formula; case; functional; remark; ¹¹B Fermi contact term A_iso [MHz]; ¹¹B anisotropic hyperfine constant b (A∥ = a + 2b) [MHz]
hexagonal BN; Be_{B}-V_{N}, at the measured lattice, charge +1, spin 1/2, about Cs symmetry, nucleus: B with 3 N at 1.40 to 1.48 Å, 2.57 Å from the atom with the most spin, mean of 2 alike; HSE06; "this charge is never the stable one; in a test radical the isotropic part was over 25% off the all-electron value"; 7.35; 1.00